compound	symmetry	functional	remark	density of states within about 0.4 eV of the Fermi level [states/eV per atom]
Nb1 Ni3	R-3m	PBEsol	doubtful: the average over energy may be far from the value at the Fermi level itself, and can even change the other way	0.831